DFT results

| Crystal | Symmetry | Case | Method | E_form [eV] |
|---|---|---|---|---|
| W2Ru3Ir3 | No. 187 | neutral iridium vacancy defect, pure-element reservoirs, 24-atom supercell | r2SCAN | 3.66 |